GGA-PBE predicts that WTe2MoO12 (space group P4/mmm) (remark: doubtful: it includes the strain energy of another functional's geometry) has an energy of formation of -1.19 eV/atom. r²SCAN gives Hf4TiN5 (space group I4/mmm) (remark: doubtful: it includes the strain energy of another functional's geometry) an energy of formation of -1.88 eV/atom. DFT-LDA gives HfVSi4 (space group Amm2) (remark: doubtful: it includes the strain energy of another functional's geometry) an energy of formation of -0.47 eV/atom. PET-OMat-S (machine-learned potential) gives MoTe8W2Zr (space group No. 6) (remark: doubtful: it includes the strain energy of another functional's geometry) an energy of formation of -0.24 eV/atom.